GeCl₄ adsorbed on the clean Rh(111) surface, coverage 1.01 per nm², reacted: split into Ge (on Rh) and 4 × Cl (on Rh), 4 Ge-Cl bonds opened
functional: vdW-DF2
shortest bond from adsorbate Ge to surface Rh: 2.45 Å